Calculated properties

Task: estimate the r2SCAN-D4//ωB97X-D3(BJ) result for the gas-phase dissociative ionization e⁻ + GaMe(nBu) → Ga(nBu)⁺ + CH3 + 2 e⁻ (remark: not checked against measurements).
Answer: thermodynamic energy threshold E_thr at 0 K 8.52 eV